compound & symmetry & system & theory & mean density of states in a window of roughly ±0.2 eV centred on E$_F$ [states/eV per atom] \\
\hline
tetragonal Nb$_5$Te$_4$(1 1 0) & #87 & 7.3 Å slab & r2SCAN & 0.510 \\